First-principles data

r2SCAN gives the (H_i–Cl_S) defect complex in zinc-blende ZnS in F-43m, #216 (charge 0, atom: Cl with 4 Zn at 2.36 to 2.79 Å, part of the defect) a Bader charge of Cl (ground state) of -0.67 e.
r2SCAN gives the Cl_i defect in ZrSi2 in Cmcm, #63 (alternative low-energy site, Cl kicks out a host Si atom and occupies its site, coordinated by 2 Zr and 7 Si, 0.58 Å from the nearest ideal Si position, with host Si displaced off-lattice) a Bader charge of Cl of -0.80 e and a Bader volume of Cl of 17.6 Å³.